Simulation summary

| formula | case | functional | remark | log10 of the forward rate constant (s⁻¹) from the ZPE-corrected barrier at 125 °C | log10 of the forward rate constant (s⁻¹) from the ZPE-corrected barrier at 400 °C | decadic logarithm of the ZPVE-corrected rate constant of the reverse reaction in s⁻¹ at 125 °C | decadic logarithm of the ZPVE-corrected rate constant of the reverse reaction in s⁻¹ at 400 °C |
|---|---|---|---|---|---|---|---|
| normally bonded Si-Si pair near the interface between SiO2 and the (001) face of Si0.75Ge0.25 constrained to the Si in-plane lattice parameter | 1.5 Å into the Si0.75Ge0.25 from interface 1, total charge 0, reaction: Si-Si + H2 → Si-H + H-Si | r2SCAN+rVV10 + transition-state theory with a kT/h prefactor | one path at one site in one model; not checked against measurements | 1.0 | 6.1 | -3.3 | 3.5 |